crystal & symmetry & case & theory & remark & result \\
\hline
free-standing (011) slab of nonpolar orthorhombic (Pbcn) ZrO2 with 7 cation layers & - & indexed on a 5.0 × 5.6 × 5.2 Å cell, bare & r²SCAN+rVV10 & not checked against measurements; the Pbcn crystal isn't quite a minimum; the film left that phase as it relaxed, and what it became depends on the search; the k-mesh can miss a band edge & ionization energy averaged over both surfaces 6.75 eV; electron affinity averaged over both surfaces 2.24 eV; theoretical bandgap (counting any surface states) 4.51 eV \\
CH3CHC(O)CHCHCHCH adsorbed on the Ni(111) surface & - & - & RPBE//rev-vdW-DF2 & the same calculation in rev-vdW-DF2 missed its lab check; close to its periodic image, so may depend on the cell's size & formation energy taking CH4(g), H2O(g) and H2(g) as reference states 9.44 eV \\
amorphous Al2O3 with 7.2 OH per nm² & - & reaction [C4H10N]* + MoO2Cl2 → Cl* + [C4H10N]MoO2Cl at a full inhibitor layer of butylamine (bound by BuNH2 + OH* → C4H10N* + H2O; 3.6 per nm²), 1.11 nm² cell, gas at 10 Pa & transition-state theory on r²SCAN+rVV10 & not checked against measurements; from a constrained structure, not a true saddle; one patch of a glass that a learned potential made; the separated products may be too high; the slab has a lower form; with estimated vibrations & log10 of net reaction events per site per second at 250 °C, disregarding competing reactions -5.9; log10 of net reaction events per site per second at 400 °C, disregarding competing reactions -4.8; log10 of net reaction events per site per second at 550 °C, disregarding competing reactions -4.0 \\
the gas-phase reaction MnCp2 + H2O → MnCp(OH) + CpH & - & - & transition-state theory on ωB97M-V//PBE0-D3(BJ) & not checked against measurements; the saddle lies below the separated products; a ground state's spin is unsure; the barrier from the reactants' complex may be much higher & log10(k′/s⁻¹), with k′ the pseudo-first-order rate constant at 100 Pa co-reactant and 200 °C -2.2; log10(k′/s⁻¹), with k′ the pseudo-first-order rate constant at 100 Pa co-reactant and 300 °C -1.4; log10(k′/s⁻¹), with k′ the pseudo-first-order rate constant at 100 Pa co-reactant and 400 °C -0.8 \\
MoONCl3(ads) on β-Mo2N(001) (Mo/N-term.) & - & - & rev-vdW-DF2 & some starts fell apart, so it may be short-lived & Mo-O bond length of the adsorbed species 1.86 Å \\
amorphous mixed oxide of indium, gallium and zinc in the atomic proportions 1:1:2 & - & O atom (bonded to 1 In and 2 Zn; 1.70 Å from the defect) at interstitial H (charge +1; as a hydroxyl; nearest metals Zn at 2.2 Å, Zn at 2.5 Å, In at 2.6 Å, In at 2.8 Å and In at 2.8 Å) & HSE06 on r²SCAN geometries & such values missed their lab check; a learned potential made the glass & ¹⁷O NMR quadrupolar coupling parameter C_Q 3.62 MHz \\
otherwise H-covered Si(001)-2×1 & - & reaction H2Se(g) → SeH* + H* (dissociative adsorption) at the two atoms of one dimer (bare Si and bare Si), 2.36 nm² cell & HSE06-D3(BJ)//r²SCAN+rVV10 & not checked against measurements & pre-reaction adsorption energy, negative when bound -0.92 eV; energy of the product relative to the separated reactants -2.94 eV \\
amorphous In-Zn oxide (In:Zn = 5:1) & - & O atom (bonded to 3 In and 1 Zn at 2.07 to 2.19 Å), defect-free, quenched sample 2 & HSE06 on r²SCAN geometries & such values missed their lab check; a learned potential made the glass & ¹⁷O NMR quadrupolar coupling parameter C_Q -3.84 MHz \\
Si on the Ni site at the Σ3 (111)[1-10] symmetric tilt grain boundary of CsCl-type NiAl & - & 1.76 solute atoms per nm² & PBEsol + Landauer transport & the same calculation in r2SCAN missed its lab check on pure metals' clean boundaries; may not be converged & impurity-induced excess boundary resistance (resistance × area) 0.144 fΩ m²; Sharvin-corrected specific resistance 0.823 fΩ m²; electron reflection coefficient R (mean) 47.2 %; Landauer conductance per unit area 0.5728 ×10¹⁵ S/m² \\
BuSH adsorbed on amorphous HfO2 with 6.7 OH per nm² & - & coverage 0.84 per nm², intact & r²SCAN+rVV10 & one small patch, and a learned potential made the glass & surface deformation energy 0.13 eV; molecular deformation energy on adsorption 0.05 eV; E_int between the deformed adsorbate and surface -1.27 eV; dispersion component of the adsorption energy from the nonlocal correlation functional -0.53 eV \\
BN & F-43m & H on N's site, charge +2, no free-carrier scattering, 1e20 defects/cm³ & r²SCAN + T-matrix and Boltzmann transport & this method missed its lab check on dopants that give free carriers; the defect's scattering is probably a little low & mean phonon scattering rate at 3 THz due solely to defect-induced IFC changes 0.68 ns⁻¹; mean phonon scattering rate at 4 THz due solely to defect-induced IFC changes 3.4 ns⁻¹; mean phonon scattering rate at 6 THz due solely to defect-induced IFC changes 430 ns⁻¹; mean phonon scattering rate at 8 THz due solely to defect-induced IFC changes 22 ns⁻¹; mean phonon scattering rate at 12 THz due solely to defect-induced IFC changes 75 ns⁻¹; mean phonon scattering rate at 16 THz due solely to defect-induced IFC changes 130 ns⁻¹ \\
CaTiO3 (perovskite) & - & (110) film clamped to the lattice of SrRuO3, space group Pna21, pseudocubic axes a ≤ b, single domain at 0 K and fixed strain & r²SCAN+rVV10 with PBEsol's Born charges and ε∞ & this method missed its lab check; the cell is polar, so this may be a frozen ferroelectric's response; r2SCAN+rVV10 overestimates undoped CaTiO3's permittivity & lowest principal static dielectric constant 56.4; intermediate principal static relative permittivity 176; largest principal static dielectric constant 226 \\
second intermediate in the aqueous cleavage of the Ge-O bond of Ge(OH)F2-OGe(OH)3 (a cluster model of GeO2) by H2O2 (keeping its O-O bond) & - & 3 further explicit waters, etchant at 1 mol/L, associative path; at this point: adduct & ωB97M-V/SMD//B3LYP-D4 & - & Ge(central)–O(leaving) Wiberg index 0.64; central Ge atomic charge (IAO) 1.77 e; leaving O atom charge (IAO) -0.95 e \\
the aqueous reaction H2O + Si(GeH3)(SiH3)2(SiH2OH) → SiH2(OH)2 + SiH(GeH3)(SiH3)2 & - & undissociated molecules at 1 mol/L in pure water, no explicit solvent & LC-ωPBE-D3(BJ)/SMD//B3LYP-D4 & checked against only a few measurements & Gibbs free energy change for the reaction at 25 °C -87.3 kJ mol⁻¹ \\
wurtzite AlN with Y on 33.3% of the cation sites & - & (0001) film at +3% biaxial strain, one quasi-random Al32Y16N48 cell & r²SCAN+rVV10 & - & average Bader charge of Al 2.47 e; average Bader charge of Y 1.98 e; average Bader charge of N -2.31 e \\
CH2CHC adsorbed on Rh(111) & - & - & optB88-vdW//rev-vdW-DF2 & the same calculation in rev-vdW-DF2 missed its lab check & reaction energy of formation from gaseous CH4 and gaseous H2 2.64 eV \\